LiAg₃I₄ (lithium silver iodide) in No. 121, neutral Li self-interstitial (Liᵢ), 32 atoms per supercell
functional: HSE
calculated widest gap near the Fermi level: 2.927 eV
calculated gap between filled and empty levels: 0.000 eV